Calculated properties

Ga7AlAs8 in F-43m, tin substitutional on gallium, chemically ordered alloy, 4a site, 4 As neighbors, mean bond length 2.46 Å by DD-RSH-CAM -> nearest-neighbour Sn–As distance, charge state +1 2.57 angstrom, Δr(Sn) from the lattice site, q = +1 0.02 angstrom